Calculated properties

At the rev-vdW-DF2 level, ring-opening reaction of cyclo[C(C)CCC(C)CHCH]* to adsorbed CCCHCHC(C)CC over Ru(10-15) (remark: not checked against measurements) shows a ΔrE for separately adsorbed species of -0.56 eV.

According to optB88-vdW//rev-vdW-DF2, the decomposition of surface-bound AlBr3 to surface-bound AlBr2 and bromine adatom on Mo(111) (remark: this method puts whole depositions too far uphill) has a ΔrE for separately adsorbed species of -0.39 eV.